{"formula": "TaW6Mo", "sg": "R-3m", "case": "neutral Mo-on-W antisite (next to 3 Mo, 1 Ta and 4 W), 32-atom cell", "xc": "BLYP", "density of states within about 0.4 eV of the Fermi energy [states/eV per atom]": 0.433}
{"formula": "valentinite (antimony trioxide)", "case": "(001) surface plane, 10.8 Å film", "xc": "DFT-PBEsol", "electron affinity [eV]": 3.47}
{"formula": "cubic strontium fluoride", "sg": "Fm-3m", "case": "(111) surface plane, 16.9 Å film", "xc": "PET-MAD-S 1.6+D3(BJ) (machine-learned potential)", "surface formation energy [J/m²]": 0.55, "experiment": "surface energy 0.356 J/m² (single crystal, (111) face, cleavage)"}
{"formula": "In2Ga2PAs3", "sg": "R3m", "case": "Ge substitutional on As (Ge_As) (next to 1 Ga and 3 In), 8.33% Ge", "xc": "DFT-r2SCAN", "remark": "doubtful: the moment doesn't fit the electron count, so bands are partly filled on this k-mesh", "net spin magnetic moment per cell [μ_B]": 0.558, "maximum local spin moment [μ_B]": 0.113}
{"formula": "iron gallium chloride FeGaCl6", "sg": "R3", "case": "two-dimensional (2D) nanosheet, 1 layer", "xc": "DFT (LDA)", "remark": "doubtful: the cells may be in different spin or electronic states, so their differences needn't come from the stated change", "maximum local spin moment [μ_B]": 3.721}
{"formula": "hafnium zirconium nitride HfZr2N3", "sg": "P-3m1", "case": "Nb substitutional on Zr (Nb_Zr) (site 1 of 2), 8.33% Nb", "xc": "DFT-PBE", "density of states within about 0.4 eV of the Fermi energy [states/eV per atom]": 0.278}
{"formula": "Nb3Mo3C5N", "sg": "P31m", "xc": "DFT-r2SCAN", "formation enthalpy [eV per atom]": -0.26}
{"formula": "tantalum tungsten nitride TaWN2", "sg": "Imm2", "xc": "DFT-PBEsol", "density of states within about 0.2 eV of the Fermi energy [states/eV per atom]": 0.356}